orthorhombic Ir<sub>5</sub>Rh<sub>4</sub> (001) [Immm, No. 71], 5.7 Å thick by HISS → density of states within about 0.2 eV of the Fermi level 0.828 states/eV per atom